Calculated properties

Compound; System; Theory; Remark; Effective coordination number of Si; d_mean(Si), bond length [angstrom]; Effective coordination number of Zr; d_mean(Zr), bond length [angstrom]; Effective coordination number of O; d_mean(O), bond length [angstrom]
Si-doped tetragonal ZrO2 (P42/nmc) with 6.25% of the cation sites substituted; epitaxially strained to the (111) plane of the polar phase at +3% biaxial strain, in its own lowest-energy orientation, single Zr30Si2O64 SQS; r2SCAN+rVV10; the tetragonal cell is distorted, and is tetragonal only on average; 4.0; 1.666; 6.3; 2.141; 2.9; 2.080